formula; system; theory; remark; result
(100) surface of silicon, initially bare with p(2×2) buckled dimers, after addition of 13.5 fluorine atoms per square nanometer; one impact of a neutral 50 eV Ar atom, incident at 30° from the normal, on a line that passes 1.53 Å from F 1.0 Å above the top and 1.74 Å from F 0.9 Å above the top, slab at 0 K; r2SCAN+rVV10 on r2SCAN geometries; "not checked against measurements; a longer run might end differently; one trajectory, not a mean"; E(relaxed slab) + E(departed species at rest) − E(initial slab) − E(free projectile) 5.75 eV
reconstructed a-SiO2 surface with F; one impact of a neutral 15 eV Ar atom, incident along the normal, aimed at a point 0.1 Å from the highest atom, which is F, on a line that passes 0.10 Å from F 0.8 Å above the top and 1.02 Å from Si 0.4 Å below the top, slab at 0 K; PBEsol on r2SCAN geometries; "not checked against measurements; a longer run might end differently; one trajectory, not a mean; a learned potential made the glass"; long-term energy change, relaxed Ar-bearing slab and sputtered species at rest, relative to the intact slab plus the free Ar projectile 3.42 eV